First-principles data

C₉H₆N₂S [P1̄] by r2SCAN+rVV10 -> dNN(C–H) 1.08 angstrom, dNN(C–N) 1.16 angstrom, minimum C–C interatomic distance 1.38 angstrom, dNN(C–S) 1.72 angstrom